Calculated properties

r2SCAN+rVV10 gives LiBiGeS4 (space group P4/nnc) a bulk modulus B of 22 GPa.
r2SCAN+rVV10 gives LiInP2 (space group #113) a bulk modulus B of 41 GPa.
DFT-PBEsol gives CrB-type ZrNi a bulk modulus B of 152 GPa.
r2SCAN+U gives Lu2Cu6ScIn3O12 (space group R-3) a bulk modulus B of 138 GPa.
DFT-r2SCAN predicts that LaMgPt (space group #189) has a bulk modulus B of 76 GPa.
DFT-r2SCAN gives Ti5Cd4C3 (space group #166) a bulk modulus B of 119 GPa.
DFT-r2SCAN gives InSi4P (space group #5) a bulk modulus B of 70 GPa.
r2SCAN+rVV10 predicts that KCa3GaAl2Ge3O14 (space group #8) has a bulk modulus B of 92 GPa.
DFT-r2SCAN predicts that CaHg2 (space group #191) has a bulk modulus B of 46 GPa.
DFT-r2SCAN gives YWO3N (space group P41) a bulk modulus B of 141 GPa.
DFT-PBEsol gives Zr4RhN2 (space group #139) a bulk modulus B of 197 GPa.
DFT-PBEsol predicts that MgPtGe (space group F-43m) has a bulk modulus B of 108 GPa.
DFT-r2SCAN gives Tb5P2S3 (space group #71) a bulk modulus B of 98 GPa.
DFT-r2SCAN gives Sr3TiGeO7 (space group #107) a bulk modulus B of 152 GPa.
DFT-r2SCAN predicts that Ca4DyO5 (space group #194) has a bulk modulus B of 123 GPa.
r2SCAN+rVV10 gives tellurium dioxide (TeO2) (space group #19) a bulk modulus B of 35 GPa. In the lab, TeO2 (tetragonal, P41212) shows a bulk modulus of 43.22 GPa (298 K, isothermal, Hill average from single-crystal constants, ultrasonic pulse).
DFT-PBEsol gives TiNbRu2 (space group #123) a bulk modulus B of 246 GPa.
r2SCAN+U predicts that NaCu2VO4 (space group #121) has a bulk modulus B of 91 GPa.
DFT-r2SCAN gives La3ScAlS7 (space group P63) a bulk modulus B of 54 GPa.
DFT-r2SCAN gives ScTiB4 (space group #191) a bulk modulus B of 225 GPa.
r2SCAN+rVV10 gives Re2Os3Ag (space group P-6m2) a bulk modulus B of 311 GPa.
r2SCAN+U gives Pt2TiO6 (space group #62) a bulk modulus B of 110 GPa.
r2SCAN+rVV10 gives PdSb4O6 (space group #227) a bulk modulus B of 85 GPa.
r2SCAN+rVV10 predicts that Li2AgSb (space group #216) has a bulk modulus B of 53 GPa.
DFT-r2SCAN predicts that Rb2TlGaSn4 (space group #9) has a bulk modulus B of 30 GPa.
r2SCAN+rVV10 predicts that CuGe2AsTe (space group #14) has a bulk modulus B of 34 GPa.
DFT-r2SCAN predicts that Hf7TiO16 (space group #1) has a bulk modulus B of 159 GPa.
DFT-r2SCAN predicts that CuFe4AlS8 (space group #81) has a bulk modulus B of 44 GPa.
DFT-r2SCAN gives Hf2Ti5N9 (space group C2/m) a bulk modulus B of 266 GPa.
DFT-r2SCAN predicts that CaTa3ON5 (space group P1) has a bulk modulus B of 203 GPa.
r2SCAN+rVV10 predicts that Li2Mg4Pd4GeSb3 (space group Cmm2) has a bulk modulus B of 88 GPa.
r2SCAN+U predicts that KCoO2 (space group #166) (no spin) has a bulk modulus B of 147 GPa.